formula	case	functional	remark	result
amorphous SiO2 with 4.1 OH per nm²	reaction O-H* + Hf(OtBu)4 → O-Hf(OtBu)3* + tBuOH (Hf(OtBu)4 = tetrakis(tert-butoxo)hafnium) at a full inhibitor layer of butylphosphonic acid (bound by BuPO3H2 + OH* → PC4H10O3* + H2O; 3.4 per nm²), 1.45 nm² cell, gas at 10 Pa	transition-state theory on optB88-vdW//r2SCAN+rVV10	not checked against measurements; crowded by its periodic images; from a constrained structure, not a true saddle; one patch of a glass that a learned potential made; other bonds change too; the final products' energy is unknown; the slab has a lower form; with estimated vibrations	log10 of the net rate per site in s⁻¹, ignoring competing reactions (150 °C) -74.9; log10 of the net rate per site in s⁻¹, ignoring competing reactions (250 °C) -62.1; log10 of the net rate per site in s⁻¹, ignoring competing reactions (350 °C) -53.5
bare Ru(0001) slab	reaction Ru(tmm)(CO)3 → C7H5O3Ru* + H* (by C-H scission; Ru(tmm)(CO)3 = tricarbonyl(trimethylenemethane)ruthenium) at a full inhibitor layer of pentanenitrile (bound by BuCN → C5H8N* + ½ H2; 2.5 per nm²), less one molecule per cell,, 1.57 nm² periodic slab, gas held at 10 Pa	transition-state theory on r2SCAN+rVV10	not checked against measurements; assumes that the H is carried off; with estimated vibrations	log10 of the net rate per site in s⁻¹, ignoring competing reactions (150 °C) 4.2; log10 of the net rate per site in s⁻¹, ignoring competing reactions (250 °C) 4.2; log10 of the net rate per site in s⁻¹, ignoring competing reactions (350 °C) 4.1
bare Cu(111) slab	reaction HfCpCl3 → HfCl3* + C5H5* (HfCpCl3 = trichloro(cyclopentadienyl)hafnium) at a full inhibitor layer of acetylacetone (enol) (bound by Hacac → C5H7O2* + ½ H2; 2.7 per nm²), 1.48 nm² periodic slab, gas held at 10 Pa	transition-state theory on rev-vdW-DF2//r2SCAN+rVV10	not checked against measurements; from a constrained structure, not a true saddle; includes a rearrangement of the surface; the inhibitors move aside, over an unknown barrier; the product can fall back, so it assumes a further step that takes 1 s; with estimated vibrations	log10 of the net rate per site in s⁻¹, ignoring competing reactions (150 °C) -6.7; log10 of the net rate per site in s⁻¹, ignoring competing reactions (250 °C) -5.7; log10 of the net rate per site in s⁻¹, ignoring competing reactions (350 °C) -5.5
a-HfO2 (6.7 OH/nm²)	reaction Ru(EtCp)2 → Ru(EtCp)* + EtCp* (Ru(EtCp)2 = bis(ethylcyclopentadienyl)ruthenium), 1.19 nm² periodic slab, gas held at 10 Pa	transition-state theory on rev-vdW-DF2//r2SCAN+rVV10	this method missed its lab check on sticking probabilities; crowded by its periodic images; one patch of a glass that a learned potential made; the product can fall back, so it assumes a further step that takes 1 s; the saddle may be that of another motion; with estimated vibrations	log10 of the net rate per site in s⁻¹, ignoring competing reactions (150 °C) -37.6; log10 of the net rate per site in s⁻¹, ignoring competing reactions (250 °C) -33.3; log10 of the net rate per site in s⁻¹, ignoring competing reactions (350 °C) -30.3; log10 of the net rate per site in s⁻¹, ignoring competing reactions (450 °C) -28.2
bare W(110) slab	reaction Hf(NO3)4 → HfN4O12* (with its ring open) at a full inhibitor layer of aniline (bound by aniline → C6H6N* + ½ H2; 2.0 per nm²), less one molecule per cell,, 1.48 nm² periodic slab, gas held at 10 Pa	transition-state theory on optB88-vdW//r2SCAN+rVV10	not checked against measurements; an upper limit; other bonds change too; the adsorbed precursor is ionized, so this holds only at about one per cell; with estimated vibrations	log10 of the net rate per site in s⁻¹, ignoring competing reactions (150 °C) 4.1; log10 of the net rate per site in s⁻¹, ignoring competing reactions (250 °C) 4.0; log10 of the net rate per site in s⁻¹, ignoring competing reactions (350 °C) 4.0
a-Al2O3 (7.2 OH/nm²)	reaction O-H* + benzaldehyde → O-(benzaldehyde·H)*, 1.11 nm² periodic slab, gas held at 10 Pa	transition-state theory on rev-vdW-DF2//r2SCAN+rVV10	this method missed its lab check on sticking probabilities; a higher saddle may lie on the way; no saddle was found; one patch of a glass that a learned potential made; other bonds change too; the path is probably at a poor site; the product can fall back, so it assumes a further step that takes 1 s; the slab has a lower form	log10 of the net rate per site in s⁻¹, ignoring competing reactions (150 °C) -7.8; log10 of the net rate per site in s⁻¹, ignoring competing reactions (250 °C) -9.3; log10 of the net rate per site in s⁻¹, ignoring competing reactions (350 °C) -10.3; log10 of the net rate per site in s⁻¹, ignoring competing reactions (450 °C) -11.0
a-Ta2O5 (4.7 OH/nm²)	reaction [C5H7O2]* + HfCl4 → Cl* + [C5H7O2]HfCl3* at a full inhibitor layer of acetylacetone (enol) (bound by Hacac + OH* → C5H7O2* + H2O; 3.1 per nm²), 1.27 nm² periodic slab, gas held at 10 Pa	transition-state theory on rev-vdW-DF2//r2SCAN+rVV10	not checked against measurements; from a constrained structure, not a true saddle; in the adsorbed product the ligand only bridges to the surface; one patch of a glass that a learned potential made; the product can fall back, so it assumes a further step that takes 1 s; the slab has a lower form; the top may be a constrained point on the way into the layer; with estimated vibrations	log10 of the net rate per site in s⁻¹, ignoring competing reactions (150 °C) -7.0; log10 of the net rate per site in s⁻¹, ignoring competing reactions (250 °C) -5.7; log10 of the net rate per site in s⁻¹, ignoring competing reactions (350 °C) -6.4
a-Si3N4 with 4.3 NH2/nm² and 4.3 NH/nm²	reaction NH2* + PhSH → SPh* + NH3 (PhSH = benzenethiol), 1.16 nm² periodic slab, gas held at 10 Pa	transition-state theory on rev-vdW-DF2//r2SCAN+rVV10	this method missed its lab check on sticking probabilities; a lower path may exist; its edge-sharing tetrahedra may be unusually reactive; one patch of a glass that a learned potential made; the slab has a lower form	log10 of the net rate per site in s⁻¹, ignoring competing reactions (150 °C) -4.7; log10 of the net rate per site in s⁻¹, ignoring competing reactions (250 °C) -4.0; log10 of the net rate per site in s⁻¹, ignoring competing reactions (350 °C) -3.5; log10 of the net rate per site in s⁻¹, ignoring competing reactions (450 °C) -3.1
bare TiN(100)	reaction [C4H9S]* + MoOF4 → F* + [C4H9S]MoOF3* at a full inhibitor layer of butanethiol (bound by BuSH → C4H9S* + ½ H2; 5.6 per nm²), less one molecule per cell,, 1.78 nm² cell, gas at 10 Pa	transition-state theory on r2SCAN+rVV10	not checked against measurements; from a constrained structure, not a true saddle; in the adsorbed product the ligand only bridges to the surface; the adsorbed precursor is ionized, so this holds only at about one per cell; the product can fall back, so it assumes a further step that takes 1 s; the rate leaves out the wait in a deeper state, so may be far too fast; the reference layer relaxed to a lower form; the top may be a constrained point on the way into the layer; with estimated vibrations	log10 of the net rate per site in s⁻¹, ignoring competing reactions (250 °C) 3.3; log10 of the net rate per site in s⁻¹, ignoring competing reactions (400 °C) 1.4; log10 of the net rate per site in s⁻¹, ignoring competing reactions (550 °C) -1.4